Calculated properties

formula & space group & case & theory & remark & surface energy [J/m²] \\
\hline
Ir1 La3 Pd2 Sn3(101̄0) slab & P6̄2m, No. 189 & 6.5 Å film & HSE06 & doubtful: it includes the strain energy of another functional's geometry & 1.09 \\
Ag1 Au1 Mg2(110) slab & Fm3̄m, No. 225 & 4.6 Å film & PBEsol & - & 0.96 \\
body-centered cubic strontium(111) slab & - & 13.5 Å film & PBEsol & - & 0.48 \\
Ge1 Si3 Ti1 Zr1(100) slab & C2, No. 5 & 4.3 Å film & r2SCAN+rVV10 & doubtful: it includes the strain energy of another functional's geometry & 1.58 \\